1. ZrNbN2 (Imma, no. 74): PET-MAD-S 1.6 (machine-learned potential) energy relative to the P4/mmm order -11.39 meV/atom
2. SnPbS2 (Fd-3m): DFT-PBE energy relative to the P4/mmm order -1.208 meV/atom
3. Pb4S3Se (Imma, no. 74): DFT-PBEsol energy relative to the P4/mmm order -0.714 meV/atom
4. Li2BrCl (Imma, no. 74): DFT-r2SCAN energy relative to the P4/mmm order -2.873 meV/atom